* zincblende GaSb, interstitial K diffusion, q=+1: r²SCAN migration barrier (in all three dimensions) 1.47 eV
* CuAl0.625In0.375S2 (space group I-42d), random alloy: HSE calculated band gap with spin-orbit coupling 2.15 eV, calculated gap bowing 1.10 eV
* wurtzite ZnS, missing Zn atom: r²SCAN with HSE06 band edges (remark: further charges may be stable) transition level above valence band (-1/-2) 1.22 eV, transition level below conduction band (-1/-2) 2.22 eV
* o-HfO2 (space group Pca21, #29), Ta–Zr defect pair (Ta_Hf–Zr_Hf): PBE0 (remark: some electrons of Ta_Hf–Zr_Hf(-4) may be the host's own; some electrons of Ta_Hf(-4) may be the host's own) binding energy (positive if they attract) (Ta_Hf(-4) + Zr_Hf(0) → Ta_Hf–Zr_Hf(-4)) 0.20 eV
* CuLaBaO3 (space group Cmcm, #63), (100) face, outermost layer CuLaBaO3, subsurface CuLaBaO3: r²SCAN surface energy 0.8 J/m2
* VSe4 (space group C2/c, #15), (010) face, outermost layer Se, subsurface 2 Se: r²SCAN+rVV10 tensile surface stress averaged over directions 0.0 N/m
* PrO (space group Fm-3m), (111) surface, ending in O over Pr and, on the other side, ending in Pr over O: r²SCAN mean surface energy 1.15 J/m², mean tensile surface stress averaged over directions -2.5 N/m
* Ba2LaNbO6 (space group C2/m), (001) surface, ending in half a plane of La over O: r²SCAN outer atoms move out from slab middle (La) -0.17 Å